At the rev-vdW-DF2 level, the reaction C2H4* → 2 CH2* on N-terminated ε-TaN(10-11) shows a carbon–carbon distance in the transition structure (bond being broken) of 2.20 Å, a TS imaginary mode frequency with a frozen slab (absolute value) of 480 1/cm, a q_ads(TS), net Bader charge of -1.16 e and a ZPE correction to the forward barrier of -0.12 eV.
At the ωB97M-V//ωB97X-D3(BJ) level, the dissociative (e,2e) ionization of gas-phase Cr(CO)₄ to CO⁺ and neutral Cr(CO)₃ (remark: the double hybrid and the other functionals disagree; a ground state's spin is unsure) shows an Eth (thermochemical, 0 K) of 15.48 eV.
At the r2SCAN on r2SCAN+rVV10 geometries level, the reaction Ti-O + NH3 → Ti-NH2 + H-O of one molecule with one Ti-O bond in amorphous TiO2 (at one 1.78 Å bond picked for a low transition state, with the attacked Ti bonded to 5 O, and the leaving O to 2 Ti at an angle of 131° to the bond) (remark: the same calculation in r2SCAN+rVV10 missed its lab check on reaction energies; a learned potential made the glass; other bonds change too; the search is unsure in glasses with a metal; the attacked bond doesn't fully break) shows a reaction energy ΔE referenced to the isolated molecule and the bare glass, negative if favorable of 0.18 eV.
At the r2SCAN+rVV10 level, P21/c ZrO₂ with 12.5% of the cations replaced by Y and 12.5% by Ta (stress-free, Zr₂₄Y₄Ta₄O₆₄ SQS supercell, one configuration) (remark: not checked against measurements) shows a pseudocubic lattice parameter, shortest axis of 5.132 Å, a bpc (apc ≤ bpc ≤ cpc) of 5.249 Å and a largest pseudocubic lattice parameter of 5.280 Å.
At the DD-r2SCAN level, a substitutional silicon impurity at the boron site in cubic boron monoarsenide in F4̄3m (energetically preferred configuration in each charge state) (remark: not checked against measurements) shows a diagonal component of the isotropic elastic dipole tensor, P11 = P22 = P33 (charge state +1, EF at VBM, positive for lattice expansion) of 12.7 eV.
According to r2SCAN + spin-orbit coupling + Boltzmann transport with a constant mean free path, ZrNi4Zn in F-43m (r2SCAN structure) (remark: the same calculation in r2SCAN missed its lab check) has a Hall carrier density at 295 K from the absolute value of the average Hall coefficient of 2.16 ×10²² cm⁻³ and a Hall mobility μH at 295 K per nanometer of mean free path of 1.71 cm²/Vs.
According to PBE0-D3(BJ)//ωB97X-D3(BJ), gaseous TaHCl2⁻ (quartet, anion of: dichlorohydridotantalum) (remark: a ground state's spin is unsure) has an electronic energy of the doublet relative to the quartet of 0.25 eV.
According to HSE06 on r2SCAN geometries, a Zn atom (neighbours O at 1.86, 1.88 and 1.98 Å; nearest metal Zn at 2.89 Å; 2.18 Å from the defect) at an O vacancy (charge +1; the missing O was bonded to 2 In, 1 Ga and 1 Zn; nearest metals Zn at 2.2 Å, In at 2.2 Å, In at 2.4 Å, Ga at 2.8 Å and Zn at 3.2 Å) in amorphous InGaZnO4 (remark: a learned potential made the glass; it may ionize in a larger cell; this form is never the stable one in HSE06) has a Ns↑ − Ns↓ in the atom's PAW sphere of 0.009 electrons, a spin-up minus spin-down p occupancy of the atom's PAW sphere of 0.011 electrons and a l = 2 spin population in the atom's PAW augmentation sphere of 0.008 electrons.
At the HSE06 level, an O vacancy holding one H (charge 0; as H on metal; the missing O was bonded to 2 In and 1 Ga; nearest metals Ga at 1.6 Å, In at 1.8 Å, In at 3.2 Å, Ga at 3.2 Å and Zn at 3.5 Å) in amorphous indium gallium zinc oxide with an atomic ratio of In:Ga:Zn = 2:1:2 (remark: not checked against measurements; a learned potential made the glass) shows an energy relative to the average of the two neighboring charge states (positive if this form is never stable) of 1.29 eV.
At the r2SCAN on r2SCAN+rVV10 geometries level, a Cl atom (in Cl2P; bonded to P; accepting an H bond from O; one of 2 alike) of reacted PCl3 (split into Cl2P (on O) and HCl (with H from the slab, with no bond to the surface)) on hydroxylated α-Al₂O₃(0001) surface with 15.3 bridging OH groups per nm² (surface coverage 0.73 nm⁻²) (remark: other products may be lower) shows a net Bader charge of the chlorine atom in the ground state of -0.54 e, a Bader charge of Cl with the core hole (hole charge included) of 0.10 e, a number of electrons gained by the adsorbate on core-hole formation from Bader analysis, which overestimates the charge transfer of 0.18 and a range of initial-state Cl 2p3/2 core-level shifts among like atoms (max − min) of 0.21 eV.
At the ωB97M-V//ωB97X-D3(BJ) level, dissociative ionization of gaseous CrOCl₄ into CrCl₄ + O⁺ + 2 e⁻ by electron impact (remark: not checked against measurements; spin-contaminated) shows an Eth (thermochemical, 0 K) of 15.61 eV.
At the PBEsol ΔSCF on r2SCAN+rVV10 geometries level, a C atom (in C4F5; bonded to 2 F and C, and to Ru of the surface) of reacted hexafluorobutadiene (split into F (on Ru) and C4F5 (on O and Ru)) on (2×2)-O_hcp/Ru(0001) at θ_O = 0.25 (surface coverage 0.99 nm⁻²) (remark: not checked against measurements; other products may be lower) shows a ΔBE(C 1s) vs. C bonded to 2 F and C in C₄F₆(g) after adding Φ of the adsorbate-free surface of -3.45 eV.